formula	symmetry	case	method	electronic DOS in a window of about ±0.2 eV centered on the Fermi energy [states/eV per atom]
Si3C	Cmcm	(001) surface, 10.0 Å film	GGA-PBEsol	0.264
KP₂Rh₂	I4/mmm, tetragonal	-	LDA	0.317
Hf₃MoRu₂	P4/mmm, tetragonal	-	r²SCAN	0.637
MgNY₃	R3̄c, rhombohedral	-	GGA-PBEsol	0.964